First-principles data

With rev-vdW-DF2, we obtain for CCOH* on Al/Cu-terminated η2-CuAl(001), Miller indices in the b < c < a setting a net atoms-in-molecules (AIM) charge of the adsorbate of -2.04 e, a work function change upon adsorption at one adsorbate per 1.23 nm² of 0.16 eV and a highest harmonic wavenumber of the adsorbate of 3353 1/cm.